Relaxed structures from a DFT study of atomic H adsorbed on Si-terminated C54-TiSi2(111) precovered with 3.9 (Cp) per nm²

They can include metastable forms and reference structures, such as a clean host or a free molecule. Learned potentials proposed many of the starting structures, and made any amorphous part.

A slab (C35H36Si64Ti32), relaxed in rev-vdW-DF2 with the first 40 atoms held:
167
Lattice="13.9682 0 0 -5.9337 13.0041 0 0 0 25" pbc="T T F"
Si 10.981 0.555 6
Si 1.509 2.181 6
Si 6.006 3.806 6
Si 10.502 5.432 6
Si 1.03 7.057 6
Si 5.526 8.683 6
Si -3.946 10.308 6
Si 0.551 11.934 6
Si 8.08 1.548 6.934
Si -1.392 3.174 6.934
Si 3.104 4.799 6.934
Si 7.601 6.425 6.934
Si -1.871 8.05 6.934
Si 2.625 9.676 6.934
Si 7.122 11.301 6.934
Si -2.35 12.927 6.934
Ti 13.449 0.798 7.256
Ti 3.977 2.423 7.256
Ti 8.473 4.049 7.256
Ti -0.999 5.674 7.256
Ti 3.498 7.3 7.256
Ti 7.994 8.925 7.256
Ti -1.478 10.551 7.256
Ti 3.019 12.176 7.256
Ti 6.051 0.165 8.19
Ti 10.548 1.791 8.19
Ti 1.076 3.416 8.19
Ti 5.572 5.042 8.19
Ti 10.068 6.667 8.19
Ti 0.597 8.293 8.19
Ti 5.093 9.918 8.19
Ti -4.379 11.544 8.19
Si 1.948 1.04 8.512
Si 6.445 2.666 8.512
Si 10.941 4.291 8.512
Si 1.469 5.917 8.512
Si 5.965 7.542 8.512
Si -3.506 9.168 8.512
Si 0.99 10.793 8.512
Si 5.486 12.419 8.512
Si 8.495 0.451 9.445
Si 8.041 5.313 9.449
Si 3.029 8.57 9.439
Si -1.958 11.845 9.449
Si 12.989 2.086 9.455
Si 3.52 3.712 9.457
Si -1.465 6.966 9.459
Si 7.526 10.206 9.453
Si 8.845 2.91 9.713
Si -0.621 4.539 9.736
Si 3.869 6.174 9.723
Si 8.35 7.775 9.722
Si 3.382 11.014 9.718
Si 7.879 12.682 9.735
Si 4.344 1.3 9.755
Si -1.111 9.428 9.769
Si 10.901 0.702 10.527
Si 5.932 3.901 10.529
Si 0.508 12.05 10.549
Si 1.478 2.308 10.589
Si 10.433 5.542 10.586
Si 0.943 7.158 10.588
Si 5.458 8.795 10.629
Si -4.009 10.406 10.565
Ti 6.826 1.526 11.131
Ti 6.356 6.391 11.12
Ti 1.374 9.639 11.141
Ti 5.832 11.316 11.087
Ti 11.331 3.156 11.187
Ti 1.855 4.79 11.152
Ti -3.128 8.02 11.182
Ti -3.605 12.89 11.186
Ti 8.457 4.128 11.87
Ti -1.087 5.718 11.909
Ti 3.35 7.396 11.875
Ti 7.837 8.951 11.898
Ti 2.974 12.229 11.89
Ti 13.382 0.831 12.009
Ti 3.912 2.514 11.998
Ti -1.55 10.59 12.05
Si 4.807 0.144 12.212
Si 9.285 1.762 12.207
Si -0.108 3.359 12.244
Si 4.258 5.078 12.196
Si -0.637 8.193 12.237
Si 3.908 9.82 12.248
Si 8.3 11.441 12.162
Si 8.834 6.602 12.254
Si 11.04 0.24 12.936
Si 6.173 3.787 12.864
Si 0.692 11.647 12.913
Si 1.654 1.755 13.038
Si -3.954 9.902 12.986
Si 10.625 5.136 13.146
Si 1.166 6.825 13.182
Si 5.602 8.004 13.208
H 6.709 9.119 13.478
H 3.092 12.21 13.9
C 2.035 12.063 14.313
H 3.263 3.737 14.393
H -1.771 11.49 14.529
H 12.948 1.839 14.602
C 3.289 2.675 14.627
C 12.689 0.784 14.681
H -5.276 12.727 14.733
H 7.533 1.223 14.834
H 5.452 2.236 14.824
C -2.13 10.487 14.751
C 7.616 12.693 14.842
C 11.323 0.3 14.946
C 4.42 1.919 14.947
H 4.531 6.674 14.942
H 2.269 9.876 14.871
C 2.095 1.895 15.041
H 0.889 4.287 14.951
H 7.045 5.729 14.98
C 5.423 7.317 15.04
C -3.548 10.15 14.952
C 10.423 5 15.132
H -0.278 6.683 15.138
H -0.289 9.329 15.091
C -1.374 9.382 15.127
C 7.575 0.19 15.178
H 8.324 4.108 15.21
C 0.807 6.529 15.15
C 1.996 10.876 15.204
C 6.855 11.558 15.249
H 10.531 0.959 15.31
H 10.169 6.06 15.309
H -4.278 10.903 15.258
C 5.526 11.925 15.346
C 1.286 5.169 15.446
H 7.245 10.556 15.42
H 1.219 2.388 15.476
C 9.363 4.044 15.527
C 6.658 6.62 15.466
C -3.556 8.824 15.531
C 4.004 0.725 15.611
C -2.256 8.366 15.611
H 4.692 11.282 15.62
C 2.63 0.714 15.691
C 11.632 4.512 15.835
H -1.358 4.984 15.798
H 9.506 8.285 15.804
H -1.955 7.393 15.994
C 5.282 8.435 15.999
H 4.443 9.128 16.004
H -1.254 12.974 16.007
C 1.587 7.397 16.052
H 1.447 8.469 16.153
H -3.899 12.964 16.201
C 9.906 3.089 16.339
C 2.299 5.244 16.365
C 1.585 11.28 16.446
C 1.375 12.711 16.43
C 11.315 3.378 16.527
C 7.198 7.291 16.526
C 2.477 6.627 16.746
H 9.37 2.253 16.787
H 2.881 4.41 16.754
C 6.348 8.42 16.853
H 12.002 2.781 17.127
H 8.105 7.011 17.062
H 6.978 0.298 17.284
H 1.43 10.637 17.312
H 3.215 6.986 17.463
H 6.534 9.132 17.657

A slab (C35H36Si64Ti32), relaxed in rev-vdW-DF2 with the first 40 atoms held:
167
Lattice="13.9682 0 0 -5.9337 13.0041 0 0 0 25" pbc="T T F"
Si 10.981 0.555 6
Si 1.509 2.181 6
Si 6.006 3.806 6
Si 10.502 5.432 6
Si 1.03 7.057 6
Si 5.526 8.683 6
Si -3.946 10.308 6
Si 0.551 11.934 6
Si 8.08 1.548 6.934
Si -1.392 3.174 6.934
Si 3.104 4.799 6.934
Si 7.601 6.425 6.934
Si -1.871 8.05 6.934
Si 2.625 9.676 6.934
Si 7.122 11.301 6.934
Si -2.35 12.927 6.934
Ti 13.449 0.798 7.256
Ti 3.977 2.423 7.256
Ti 8.473 4.049 7.256
Ti -0.999 5.674 7.256
Ti 3.498 7.3 7.256
Ti 7.994 8.925 7.256
Ti -1.478 10.551 7.256
Ti 3.019 12.176 7.256
Ti 6.051 0.165 8.19
Ti 10.548 1.791 8.19
Ti 1.076 3.416 8.19
Ti 5.572 5.042 8.19
Ti 10.068 6.667 8.19
Ti 0.597 8.293 8.19
Ti 5.093 9.918 8.19
Ti -4.379 11.544 8.19
Si 1.948 1.04 8.512
Si 6.445 2.666 8.512
Si 10.941 4.291 8.512
Si 1.469 5.917 8.512
Si 5.965 7.542 8.512
Si -3.506 9.168 8.512
Si 0.99 10.793 8.512
Si 5.486 12.419 8.512
Si 8.497 0.456 9.449
Si 7.535 10.212 9.442
Si 12.995 2.083 9.462
Si 3.535 3.703 9.46
Si 8.009 5.32 9.452
Si -1.469 6.966 9.454
Si 3.04 8.565 9.452
Si -1.956 11.84 9.45
Si 4.349 1.294 9.737
Si 8.84 2.925 9.741
Si -0.629 4.536 9.73
Si 3.877 6.159 9.741
Si 8.353 7.775 9.716
Si 3.376 11.023 9.717
Si 7.879 12.684 9.724
Si -1.112 9.437 9.768
Si 1.443 2.279 10.522
Si 10.896 0.698 10.554
Si 5.924 3.922 10.596
Si 10.398 5.545 10.566
Si 0.948 7.151 10.571
Si 5.453 8.799 10.586
Si -4.02 10.409 10.555
Si 0.537 12.059 10.563
Ti 6.354 6.403 11.139
Ti 1.374 9.63 11.138
Ti 5.836 11.317 11.067
Ti 6.837 1.54 11.161
Ti 11.319 3.163 11.167
Ti 1.864 4.774 11.164
Ti -3.138 8.015 11.163
Ti -3.602 12.882 11.179
Ti 3.947 2.496 11.946
Ti 8.36 4.125 11.94
Ti -1.108 5.759 11.87
Ti 3.426 7.372 11.907
Ti 7.851 8.994 11.857
Ti 2.996 12.231 11.911
Ti 13.365 0.877 11.96
Ti -1.545 10.595 12.064
Si 4.831 0.118 12.178
Si 9.324 1.76 12.242
Si -0.65 8.208 12.234
Si 3.857 9.83 12.221
Si 8.299 11.488 12.157
Si -0.264 3.442 12.258
Si 4.321 5.001 12.306
Si 8.789 6.63 12.285
Si 1.617 2.075 12.851
Si 0.713 11.59 12.928
Si 11.1 0.201 12.995
Si -3.937 10.001 12.995
Si 10.596 5.212 13.052
Si 1.111 6.753 13.073
H 6.48 9.45 13.094
Si 6.103 3.576 13.151
Si 5.636 8.093 13.216
H 3.106 12.235 13.915
C 2.051 12.024 14.324
H 7.993 12.989 14.392
H 7.332 1.141 14.686
H -1.323 9.324 14.691
C 13.039 0.448 14.833
H 4.913 1.082 14.785
C -2.068 10.096 14.886
H 5.669 11.73 14.928
C 5.769 12.825 14.899
C 10.653 4.854 15.018
C 1.353 6.524 15.027
C -3.523 9.857 14.976
H 2.526 9.919 15.037
C 7.474 0.154 15.115
C 4.754 2.121 15.056
C 5.812 3.142 15.13
H 0.945 4.289 15.119
H 11.607 4.32 15.094
H 2.449 6.509 15.075
H 6.672 6.904 15.081
C 6.022 7.794 15.135
H 9.211 3.114 15.187
H -3.918 8.863 15.214
H 7.616 9.408 15.294
C 2.119 10.897 15.286
C -1.825 11.389 15.331
C 9.407 4.167 15.386
H -0.848 11.86 15.401
H 2.607 2.184 15.548
C 3.569 2.691 15.482
H 6.81 2.874 15.491
C 0.68 5.282 15.475
H -2.673 6.97 15.491
C 12.998 1.616 15.573
C 10.524 6.207 15.572
C -4.073 11.058 15.579
H -0.153 2.329 15.683
C 5.157 4.312 15.716
H 0.94 8.657 15.719
C 6.663 9.026 15.654
C -3.058 11.979 15.747
C 10.931 0.658 15.802
C 0.69 7.602 15.792
H 8.843 11.217 15.809
C 3.824 4.04 15.899
H 4.083 6.85 15.865
C 4.78 7.678 15.936
C 8.598 5.066 16.041
H 5.655 5.245 15.955
H 9.899 0.468 16.096
C 9.28 6.329 16.144
H -3.17 12.988 16.139
C 11.707 1.738 16.175
H 3.078 4.715 16.311
C -0.286 5.612 16.383
C 1.294 12.732 16.391
H 7.613 4.858 16.451
C 1.656 11.335 16.497
C -0.283 7.049 16.574
H 8.867 7.225 16.608
C 5.84 9.603 16.579
H 11.385 2.556 16.818
C 4.67 8.763 16.753
H -0.955 4.919 16.893
H 6.024 10.537 17.11
H 6.806 0.331 17.196
H -0.956 7.592 17.238
H 3.843 8.972 17.431
H 1.564 10.733 17.4

A slab (C35H36Si64Ti32), relaxed in rev-vdW-DF2 with the first 40 atoms held:
167
Lattice="13.9682 0 0 -5.9337 13.0041 0 0 0 25" pbc="T T F"
Si 10.981 0.555 6
Si 1.509 2.181 6
Si 6.006 3.806 6
Si 10.502 5.432 6
Si 1.03 7.057 6
Si 5.526 8.683 6
Si -3.946 10.308 6
Si 0.551 11.934 6
Si 8.08 1.548 6.934
Si -1.392 3.174 6.934
Si 3.104 4.799 6.934
Si 7.601 6.425 6.934
Si -1.871 8.05 6.934
Si 2.625 9.676 6.934
Si 7.122 11.301 6.934
Si -2.35 12.927 6.934
Ti 13.449 0.798 7.256
Ti 3.977 2.423 7.256
Ti 8.473 4.049 7.256
Ti -0.999 5.674 7.256
Ti 3.498 7.3 7.256
Ti 7.994 8.925 7.256
Ti -1.478 10.551 7.256
Ti 3.019 12.176 7.256
Ti 6.051 0.165 8.19
Ti 10.548 1.791 8.19
Ti 1.076 3.416 8.19
Ti 5.572 5.042 8.19
Ti 10.068 6.667 8.19
Ti 0.597 8.293 8.19
Ti 5.093 9.918 8.19
Ti -4.379 11.544 8.19
Si 1.948 1.04 8.512
Si 6.445 2.666 8.512
Si 10.941 4.291 8.512
Si 1.469 5.917 8.512
Si 5.965 7.542 8.512
Si -3.506 9.168 8.512
Si 0.99 10.793 8.512
Si 5.486 12.419 8.512
Si 8.495 0.451 9.445
Si 8.041 5.313 9.45
Si 3.029 8.57 9.439
Si -1.958 11.846 9.449
Si 12.99 2.085 9.455
Si 3.52 3.712 9.458
Si -1.464 6.967 9.459
Si 7.525 10.206 9.453
Si 8.845 2.91 9.713
Si -0.62 4.539 9.736
Si 3.87 6.174 9.722
Si 8.35 7.775 9.722
Si 3.383 11.014 9.719
Si 7.879 12.682 9.736
Si 4.344 1.301 9.754
Si -1.111 9.429 9.77
Si 10.901 0.701 10.526
Si 5.932 3.904 10.526
Si 1.477 2.309 10.589
Si 10.434 5.542 10.586
Si 0.944 7.158 10.589
Si 5.458 8.795 10.629
Si -4.007 10.406 10.567
Si 0.51 12.049 10.55
Ti 6.825 1.526 11.128
Ti 6.356 6.392 11.122
Ti 1.376 9.638 11.143
Ti 5.833 11.316 11.089
Ti 11.332 3.155 11.187
Ti 1.856 4.79 11.152
Ti -3.128 8.019 11.182
Ti -3.606 12.892 11.184
Ti 8.458 4.128 11.871
Ti -1.083 5.719 11.908
Ti 3.353 7.395 11.875
Ti 7.837 8.951 11.897
Ti 2.974 12.229 11.89
Ti 13.383 0.832 12.009
Ti 3.912 2.513 11.998
Ti -1.554 10.59 12.054
Si 4.809 0.143 12.209
Si 9.282 1.763 12.204
Si -0.107 3.361 12.247
Si 4.263 5.076 12.198
Si -0.639 8.196 12.236
Si 8.302 11.44 12.162
Si 8.835 6.601 12.257
Si 3.91 9.821 12.25
Si 11.039 0.246 12.934
Si 6.174 3.765 12.858
Si 0.693 11.643 12.917
Si 1.655 1.756 13.04
Si -3.959 9.89 12.988
Si 10.629 5.136 13.143
Si 1.169 6.843 13.183
Si 5.602 8.016 13.21
H 6.725 9.114 13.485
H 3.094 12.215 13.897
C 2.038 12.065 14.314
H 3.272 3.738 14.4
H -1.827 11.526 14.503
H 12.955 1.848 14.595
C 3.294 2.677 14.639
C 12.689 0.795 14.68
C -2.159 10.515 14.733
H -5.285 12.724 14.739
H 7.524 1.227 14.819
H 5.455 2.236 14.843
C 7.607 12.699 14.848
C 11.318 0.323 14.944
H 1.028 4.307 14.936
H 6.902 5.622 14.885
H 2.296 9.884 14.893
C 2.096 1.899 15.045
C 4.422 1.921 14.964
H 4.473 6.76 14.964
C 5.415 7.329 15.043
C -3.567 10.147 14.956
C 10.46 5.012 15.131
C 0.8 6.535 15.148
H -0.293 6.623 15.124
C -1.373 9.43 15.108
H -0.289 9.403 15.057
C 7.576 0.198 15.172
H 8.336 4.186 15.238
C 2.015 10.886 15.215
H 10.529 0.99 15.301
H 10.242 6.08 15.308
H -4.313 10.885 15.261
C 6.837 11.571 15.258
C 1.366 5.209 15.436
C 6.609 6.532 15.403
H 7.219 10.567 15.434
C 5.51 11.95 15.352
H 1.219 2.391 15.479
C 9.377 4.089 15.542
C -3.537 8.828 15.547
C 4.002 0.726 15.624
C -2.225 8.4 15.613
H 4.669 11.316 15.627
C 2.628 0.715 15.696
C 11.663 4.488 15.82
H -1.313 4.93 15.77
H 9.542 8.272 15.841
H -1.897 7.438 16.002
C 5.403 8.435 16.025
H -1.259 12.973 16.021
C 1.521 7.449 16.052
H 4.622 9.191 16.08
H 1.306 8.507 16.162
H -3.905 12.965 16.201
C 9.901 3.12 16.348
C 2.378 5.347 16.349
C 7.25 7.141 16.443
C 1.387 12.727 16.429
C 11.32 3.367 16.52
C 1.609 11.298 16.456
H 3.02 4.551 16.727
C 2.464 6.737 16.739
H 9.346 2.298 16.803
C 6.503 8.324 16.827
H 8.158 6.782 16.929
H 11.996 2.752 17.114
H 6.991 0.319 17.281
H 1.468 10.661 17.329
H 3.178 7.14 17.456
H 6.78 9.005 17.632

A slab (C35H36Si64Ti32), relaxed in rev-vdW-DF2 with the first 40 atoms held:
167
Lattice="13.9682 0 0 -5.9337 13.0041 0 0 0 25" pbc="T T F"
Si 10.981 0.555 6
Si 1.509 2.181 6
Si 6.006 3.806 6
Si 10.502 5.432 6
Si 1.03 7.057 6
Si 5.526 8.683 6
Si -3.946 10.308 6
Si 0.551 11.934 6
Si 8.08 1.548 6.934
Si -1.392 3.174 6.934
Si 3.104 4.799 6.934
Si 7.601 6.425 6.934
Si -1.871 8.05 6.934
Si 2.625 9.676 6.934
Si 7.122 11.301 6.934
Si -2.35 12.927 6.934
Ti 13.449 0.798 7.256
Ti 3.977 2.423 7.256
Ti 8.473 4.049 7.256
Ti -0.999 5.674 7.256
Ti 3.498 7.3 7.256
Ti 7.994 8.925 7.256
Ti -1.478 10.551 7.256
Ti 3.019 12.176 7.256
Ti 6.051 0.165 8.19
Ti 10.548 1.791 8.19
Ti 1.076 3.416 8.19
Ti 5.572 5.042 8.19
Ti 10.068 6.667 8.19
Ti 0.597 8.293 8.19
Ti 5.093 9.918 8.19
Ti -4.379 11.544 8.19
Si 1.948 1.04 8.512
Si 6.445 2.666 8.512
Si 10.941 4.291 8.512
Si 1.469 5.917 8.512
Si 5.965 7.542 8.512
Si -3.506 9.168 8.512
Si 0.99 10.793 8.512
Si 5.486 12.419 8.512
Si 8.495 0.451 9.445
Si 8.041 5.313 9.449
Si 3.029 8.57 9.439
Si -1.958 11.845 9.449
Si 12.989 2.085 9.455
Si 3.52 3.712 9.457
Si -1.465 6.966 9.459
Si 7.526 10.206 9.453
Si 8.845 2.91 9.713
Si -0.621 4.539 9.736
Si 3.869 6.174 9.722
Si 8.349 7.775 9.722
Si 3.382 11.014 9.718
Si 7.879 12.682 9.736
Si 4.344 1.3 9.754
Si -1.111 9.428 9.769
Si 10.901 0.701 10.527
Si 5.932 3.901 10.528
Si 0.508 12.049 10.549
Si 1.477 2.308 10.589
Si 10.434 5.542 10.586
Si 0.943 7.157 10.589
Si 5.457 8.794 10.629
Si -4.009 10.406 10.565
Ti 6.826 1.526 11.131
Ti 6.356 6.391 11.121
Ti 1.375 9.638 11.14
Ti 5.832 11.316 11.087
Ti 11.332 3.155 11.187
Ti 1.855 4.79 11.151
Ti -3.128 8.02 11.182
Ti -3.605 12.89 11.186
Ti 8.458 4.127 11.871
Ti -1.086 5.718 11.908
Ti 3.35 7.395 11.875
Ti 7.837 8.951 11.898
Ti 2.974 12.228 11.89
Ti 13.382 0.831 12.009
Ti 3.912 2.513 11.998
Ti -1.551 10.589 12.051
Si 4.808 0.143 12.212
Si 9.284 1.762 12.207
Si -0.108 3.359 12.245
Si 4.259 5.077 12.196
Si -0.637 8.193 12.237
Si 3.909 9.819 12.248
Si 8.3 11.441 12.163
Si 8.834 6.601 12.254
Si 11.04 0.241 12.935
Si 6.173 3.783 12.863
Si 0.693 11.645 12.914
Si 1.654 1.754 13.039
Si -3.955 9.899 12.986
Si 10.626 5.136 13.145
Si 1.166 6.827 13.183
Si 5.602 8.007 13.207
H 6.713 9.117 13.481
H 3.093 12.207 13.899
C 2.037 12.057 14.314
H 3.265 3.735 14.396
H -1.782 11.495 14.525
H 12.948 1.842 14.6
C 3.291 2.673 14.63
C 12.688 0.788 14.681
C -2.136 10.491 14.747
H -5.278 12.729 14.735
H 7.531 1.216 14.837
H 5.455 2.236 14.827
C 7.615 12.697 14.844
C 11.321 0.306 14.945
C 4.422 1.918 14.95
H 0.924 4.287 14.946
H 4.514 6.691 14.942
H 2.278 9.87 14.87
C 2.097 1.892 15.043
H 7.012 5.705 14.959
C 5.417 7.318 15.038
C -3.551 10.147 14.953
C 10.425 5.001 15.131
C 0.802 6.525 15.15
H -0.286 6.661 15.133
H -0.289 9.34 15.081
C -1.374 9.388 15.122
C 7.576 0.183 15.18
H 8.319 4.127 15.207
C 2.003 10.869 15.204
H 10.529 0.966 15.307
H 10.18 6.063 15.309
H -4.285 10.898 15.259
C 6.852 11.562 15.252
C 5.523 11.931 15.348
C 1.304 5.174 15.444
H 7.241 10.56 15.425
H 1.221 2.383 15.479
C 9.357 4.054 15.524
C 6.644 6.601 15.451
C -3.553 8.823 15.534
C 4.007 0.723 15.612
C -2.25 8.37 15.61
H 4.688 11.289 15.623
C 2.634 0.71 15.692
C 11.63 4.502 15.835
H -1.355 4.965 15.799
H 9.513 8.281 15.812
H -1.944 7.399 15.993
C 5.302 8.435 16.002
H 4.475 9.142 16.017
H -1.25 12.972 16.007
C 1.564 7.406 16.053
H 1.403 8.475 16.158
H -3.895 12.959 16.201
C 9.892 3.094 16.336
C 2.317 5.266 16.361
C 1.593 11.271 16.446
C 1.379 12.702 16.432
C 11.303 3.371 16.525
C 7.205 7.26 16.508
H 2.917 4.442 16.747
C 2.47 6.651 16.746
H 9.349 2.26 16.782
C 6.376 8.401 16.846
H 8.113 6.964 17.034
H 11.984 2.768 17.125
H 6.981 0.287 17.288
H 1.441 10.627 17.312
H 3.201 7.022 17.463
H 6.581 9.107 17.65

A slab (C35H35Si64Ti32), relaxed in rev-vdW-DF2 with the first 40 atoms held:
166
Lattice="13.9682 0 0 -5.9337 13.0041 0 0 0 25" pbc="T T F"
Si 10.981 0.555 6
Si 1.509 2.181 6
Si 6.006 3.806 6
Si 10.502 5.432 6
Si 1.03 7.057 6
Si 5.526 8.683 6
Si -3.946 10.308 6
Si 0.551 11.934 6
Si 8.08 1.548 6.934
Si -1.392 3.174 6.934
Si 3.104 4.799 6.934
Si 7.601 6.425 6.934
Si -1.871 8.05 6.934
Si 2.625 9.676 6.934
Si 7.122 11.301 6.934
Si -2.35 12.927 6.934
Ti 13.449 0.798 7.256
Ti 3.977 2.423 7.256
Ti 8.473 4.049 7.256
Ti -0.999 5.674 7.256
Ti 3.498 7.3 7.256
Ti 7.994 8.925 7.256
Ti -1.478 10.551 7.256
Ti 3.019 12.176 7.256
Ti 6.051 0.165 8.19
Ti 10.548 1.791 8.19
Ti 1.076 3.416 8.19
Ti 5.572 5.042 8.19
Ti 10.068 6.667 8.19
Ti 0.597 8.293 8.19
Ti 5.093 9.918 8.19
Ti -4.379 11.544 8.19
Si 1.948 1.04 8.512
Si 6.445 2.666 8.512
Si 10.941 4.291 8.512
Si 1.469 5.917 8.512
Si 5.965 7.542 8.512
Si -3.506 9.168 8.512
Si 0.99 10.793 8.512
Si 5.486 12.419 8.512
Si 8.495 0.455 9.444
Si 3.039 8.576 9.447
Si -1.96 11.846 9.448
Si 12.99 2.084 9.456
Si 3.521 3.711 9.457
Si 8.04 5.319 9.451
Si -1.46 6.97 9.46
Si 7.521 10.209 9.452
Si 8.845 2.913 9.713
Si -0.621 4.537 9.735
Si 3.868 6.172 9.728
Si 8.355 7.786 9.721
Si 3.385 11.022 9.718
Si 7.88 12.68 9.74
Si 4.343 1.302 9.753
Si -1.109 9.432 9.77
Si 10.906 0.692 10.53
Si 5.936 3.911 10.525
Si 1.476 2.308 10.589
Si 10.434 5.543 10.581
Si 0.951 7.161 10.584
Si 5.433 8.788 10.615
Si -4.003 10.411 10.565
Si 0.507 12.049 10.551
Ti 6.827 1.526 11.125
Ti 6.357 6.395 11.124
Ti 1.379 9.64 11.147
Ti 5.844 11.3 11.121
Ti 11.334 3.155 11.188
Ti 1.86 4.786 11.153
Ti -3.122 8.021 11.184
Ti -3.604 12.895 11.186
Ti 8.459 4.13 11.875
Ti -1.081 5.723 11.902
Ti 3.356 7.394 11.893
Ti 7.822 8.949 11.897
Ti 2.966 12.237 11.89
Ti 13.384 0.833 12.01
Ti 3.912 2.517 11.998
Ti -1.554 10.593 12.058
Si 4.81 0.145 12.208
Si 9.277 1.766 12.205
Si -0.106 3.361 12.244
Si 4.276 5.083 12.206
Si 8.834 6.611 12.245
Si -0.64 8.202 12.234
Si 8.316 11.439 12.175
Si 3.903 9.835 12.271
Si 11.033 0.257 12.941
Si 6.177 3.741 12.851
Si 0.691 11.648 12.921
Si 1.657 1.758 13.042
Si -3.95 9.905 12.99
Si 10.628 5.154 13.13
Si 1.152 6.831 13.174
Si 5.637 8.299 13.201
H 3.094 12.191 13.898
C 2.037 12.052 14.319
H 3.29 3.738 14.407
H -1.87 11.537 14.502
H 12.972 1.877 14.592
C 3.31 2.677 14.647
C 12.693 0.828 14.684
C -2.189 10.522 14.73
H -5.296 12.731 14.748
H 7.543 1.216 14.833
H 6.59 5.674 14.773
H 4.246 7.006 14.829
C 11.316 0.376 14.946
H 5.47 2.236 14.857
H 1.068 4.293 14.907
H 2.279 9.866 14.893
C 7.596 12.722 14.859
C 2.11 1.896 15.043
C 4.436 1.92 14.972
C 5.229 7.476 14.988
H -0.301 9.431 15.037
C -3.588 10.137 14.975
C 10.456 5.068 15.119
C 0.774 6.51 15.134
H -0.321 6.566 15.101
C -1.385 9.444 15.097
C 7.588 0.185 15.182
H 8.281 4.395 15.214
C 2.008 10.87 15.218
H 10.532 1.054 15.295
H 10.31 6.149 15.285
C 6.358 6.588 15.317
H -4.346 10.865 15.274
C 6.809 11.604 15.267
C 1.376 5.199 15.418
H 7.174 10.592 15.433
C 5.488 12.003 15.36
H 1.236 2.387 15.485
C 9.311 4.219 15.518
C 4.014 0.72 15.623
C -2.219 8.407 15.617
C -3.537 8.821 15.568
H 4.638 11.383 15.634
C 2.64 0.707 15.688
C 11.618 4.465 15.81
H -1.33 4.842 15.769
H 9.552 8.26 15.882
H -1.873 7.453 16.007
C 5.295 8.551 15.995
H -1.247 12.966 16.019
C 1.461 7.439 16.051
H 4.562 9.348 16.085
H 1.217 8.49 16.166
H -3.893 12.952 16.184
C 9.768 3.209 16.318
C 2.377 5.36 16.34
C 7.06 7.134 16.358
C 1.401 12.713 16.439
C 11.198 3.364 16.5
C 1.611 11.282 16.461
H 3.042 4.582 16.715
C 2.42 6.748 16.739
H 9.161 2.418 16.76
H 7.957 6.711 16.811
C 6.401 8.351 16.778
H 11.829 2.702 17.093
H 7.013 0.304 17.294
H 1.468 10.644 17.333
H 3.12 7.168 17.461
H 6.734 8.996 17.593
